The band of the rock of CH3 bonded to C (mixed with the Hf-O stretch of O bonded to C and Hf; the 3rd highest in wavenumber of 3 such; one mode per cell) at the reacting site after the step O-HfCl3* + iPrOH → O-HfCl2(OiPr)* + HCl (earlier: HfCl4 binds at O-H and loses Cl as HCl) on alpha-cristobalite SiO2 (101) surface carrying 4.9 × 10¹⁴ single silanols/cm² (simulation cell of 1.6 nm²) was studied in rev-vdW-DF2 (remark: not checked against measurements; the product may have lower forms), where its surface-normal component of the infrared intensity per cell equals 4.0 km/mol.